DFT results

OH-terminated α-cristobalite SiO₂(101) with 4.9 single Si-OH groups per nm², band of the O-H stretch of OH bonded to Si (3 modes per cell) at the reacting site before the step O-H* + Hf(OMe)4 → O-Hf(OMe)3* + MeOH, A_cell = 1.6 nm² / rev-vdW-DF2 (remark: not checked against measurements) / IR intensity per cell with the field normal to the surface 7.7 km/mol
H/Si(110) (H-capped everywhere but the reacting site), band of the bend of SiH bonded to three Si (4 modes per cell) at the reacting site before the step AsH3(g) → AsH2* + H* (at two bonded surface atoms (bare Si and bare Si)), A_cell = 1.3 nm² / PBEsol (remark: not checked against measurements) / IR intensity per cell with the field normal to the surface 1.4 km/mol
β-Si3N4(0001) with 6.0 NH2 and 6.0 NH per nm², band of the N-H stretch of weakly hydrogen-bonded NH bonded to two Si (one mode per cell) at the reacting site after the step N-H* + SiH2I2 → N-SiH2I* + HI, 1.5 nm² cell / r2SCAN+rVV10 (remark: not checked against measurements; the product may have lower forms) / IR intensity per cell with the field normal to the surface 14 km/mol